Simulation summary

## elementary step N2O(ad) → N2(ad) + O(ad) on acac-modified Ir(111) (ligand density 3.1 nm⁻²), 1.61 nm² cell, acac: acetylacetonate
RPBE//rev-vdW-DF2 results
remark: the layer has a lower arrangement that the search missed; the search may have missed a lower arrangement of the layer
energy of the transition state relative to the gas-phase reactant: 0.71 eV